Q: What does r²SCAN+rVV10 give for an unsupported (010) nanosheet comprising 6 cationic layers of orthorhombic Pca21-Hf₀.₅Zr₀.₅O₂ (polar axis c, Hf and Zr in alternate planes, 2×1 cell, bare, doped with 2 La for Hf and 1 O vacancy per 53 Å² cell, dopants in the outermost cation layer) (remark: this method missed its lab check; includes a lasting rearrangement of the host; the doped film is only metastable with the dopants in the middle)?
A: The segregation energy relative to the film center (negative if favorable) is -0.751 eV per La.

Q: What does r²SCAN on r²SCAN+rVV10 geometries give for a free-standing (-111) film of 6 cation layers cut from monoclinic (P21/c) ZrO2 (2×1 cell, bare, doped with 2 La for Zr and 1 O vacancy per 89 Å² cell, dopants in the second cation layer) (remark: the same calculation in r2SCAN+rVV10 missed its lab check)?
A: The segregation energy relative to the film center (negative if favorable) is -0.168 eV per La.